Computed values

According to r2SCAN+rVV10, the band of the wag of CH2 bonded to C and Zn (mixed with the rock of CH3 bonded to C; one mode per cell) at the reacting site after the step O-SiMe3* + ZnEt2 → O-ZnEt* + SiMe3Et (earlier: SiMe3(NMe2) binds at O-H and loses NMe2 as HNMe2) on low-cristobalite SiO2(101) (single-silanol coverage: 4.9 nm⁻²) (slab model with a cell area of 1.6 nm²) (remark: the product may have lower forms) has a contrib. of named motion to band of 53 %.